DFT results

| Formula | System | Functional | Remark | Result |
|---|---|---|---|---|
| H_i in an a-Al2O3 stack between TiN(001) electrodes with 5.2 O/nm² in excess | within the electrode, d = 3.2 Å from interface 1, 8.6×10¹³ cm^-2 | LAK | one site in one model; not checked against measurements | defect formation energy, EF set by the metal electrode, μ from the total energy of the H2 molecule 2.40 eV |
| Ti-for-Hf substitution in amorphous HfO2 and amorphous SiO2 sandwiched between TiN(001) electrodes with 1.7 extra O per nm² | 11.4 Å from the electrode's outer plane at interface 1 (with the amorphous HfO2) and 0.8 Å from the boundary between the oxides, in the amorphous HfO2, at a site bonded to 6 O, 8.6×10¹³ per cm² | r2SCAN | one site in one model; includes a wider rearrangement of the stack; not checked against measurements | formation energy at the electrode's Fermi level against hcp Ti and hcp Hf 0.51 eV |